Calculated properties

AlInMgSe4 (I-4, no. 82) by mTASK -> conduction-band effective mass 0.39 m_0
NiScSrAs2 (I-4m2, no. 119) by DFT-r2SCAN -> formation energy from the elements -1.0 eV/atom
AgTlS (P-6m2, no. 187) by B3PW91 -> computed energy band gap 0.9 eV
BiAlZn2O6 (R3, no. 146) by SevenNet-l3i5 (machine-learned potential) -> formation energy from the elements -1.5 eV/atom
Ba3Li2Zn (P4/mmm) by AM05 -> V/N 36 Å³ per atom
PdMoNb (P4/nmm, no. 129), +1% (001) biaxial strain by PBEsol+SOC -> D(E) averaged from about 0.2 eV below to about 0.2 eV above EF 0.711 states/eV per atom
ZnHgBe2Se4 (P3m1, no. 156) by DFT-PBEsol -> formation energy from the elements -0.5 eV/atom
ZrSc4N4 (I4/m, no. 87) by DFT-r2SCAN -> lattice parameter a 7.194 Å, unit cell dimension c 4.499 Å, D_calc 4.666 g/cm^3, mean nearest-neighbour distance 2.168 Å
BaGeAs2O8 (C2/m) by DFT-r2SCAN -> formation energy from the elements -1.9 eV/atom
Sn2As2Te5 (P-3m1, no. 164), +2% biaxial strain in (0001), no Poisson relaxation by DFT-HSE06 -> computed lowest direct bandgap 0.331 eV
Si6CSn2Ge3 (C2, no. 5), +1.6% (001) biaxial strain by DFT-r2SCAN -> lattice parameter a 12.34 Å, cell length b 5.585 Å, unit cell dimension c 7.757 Å, D_calc 4.164 g/cm^3, mean nearest-neighbour distance 2.241 Å, distance from germanium to the closest atom in its first coordination shell 2.366 Å
HfNbIr4Zn2 (P4/mmm) by DFT-r2SCAN -> formation energy from the elements -0.7 eV/atom